Computed values

1. TiPdSi2 [Pmc21], (010) surface, 14.3 Å film: DFT (PBEsol) surface energy 1.57 J/m2
2. L12 MnNi3: DFT (PBE) magnetic moment per atom 1.16 Bohr magnetons per atom; vs experiment: saturation moment per atom = 1.1 μB (Cu3Au type, 0 K, ordered state)
3. WPtNi [Imm2, #44]: MACE-MPA-0 (machine-learned potential) cell volume per atom 14.1 A^3/atom
4. Nb2AlC MAX phase [P63/mmc], W substituting for Nb, 1 in 16: DFT (r2SCAN) a-axis length 3.100 Å, cell parameter along the c axis 13.90 Å, average nearest-neighbor distance at the 3-coordinate dopant site 2.133 Å, volume change per atom -0.675 %
5. Ta2W [Fmmm], (100) surface, 9.7 Å film: vdW-DF-cx D(E) averaged from about 0.2 eV below to about 0.2 eV above EF 1.209 states/eV per atom
6. SrGa2Al2 (010) surface [C2/m, #12], d_slab = 8.8 Å: DFT (PBE) (remark: doubtful: it includes the strain energy of another functional's geometry) surface energy 0.71 J/m2
7. CuPt-ordered InAlP2 [R3m], (11-20) surface, 8.1 Å film: DFT (PBEsol) ionization potential (IP) 5.55 eV
8. CdTiPAs [R3m], neutral Ti vacancy, under +1% of biaxial strain in the (0001) plane (on the ordered crystal's own axes), 32-atom cell, from the pure elements: DFT (PBEsol) ΔEf 2.18 eV